Compound & Symmetry & System & Method & Remark & Result & experimental value \\
\hline
RuCoAl$_2$ & P4/mmm & - & PBEsol & - & Debye characteristic temperature from elastic data 578.8 K & - \\
NaScHf$_2$O$_6$ & Pmm2 & pressure: 1.5 GPa & PBEsol & - & average volume per atom 13.2 Å³ per atom & - \\
In$_5$N$_2$P$_3$ & Imm2 & -0.75% uniaxial strain parallel to [100] & PBEsol & - & average volume per atom 20.8 Å³ per atom & - \\
L10 NiFe & P4/mmm & biaxially strained by +1% in the (001) plane & PET-OMat-S (machine-learned potential) & without LO-TO splitting & highest-frequency Γ mode without LO–TO splitting 280 cm⁻¹ & - \\
Mg2Cd & Cmcm & +1.6% uniaxial strain along [010] & MACE-MPA-0 (machine-learned potential) & - & average volume per atom 22.1 Å³ per atom & - \\
CuScSi$_2$O$_6$ & C2/c & - & PBEsol & - & mean bond length between the Sc site and its 4 nearest neighbours 1.982 Å & - \\
TiVSiGe & Pmm2 & - & PBEsol & - & electronic density of states near the Fermi level (within about 0.2 eV) 0.666 states/eV per atom & - \\
ecandrewsite (zinc metatitanate) & - & - & PBEsol & - & crystallographic density D$_x$ 5.217 g/cm^3; average nearest-neighbour interatomic distance 1.902 Å; a-axis length 5.068 Å; lattice constant c 13.85 Å; mean bond length between the Zn site and its 6 nearest neighbours 2.120 Å & density = 5.12 g/cm³ (298 K), a = 5.079, c = 13.927 Å (ilmenite) \\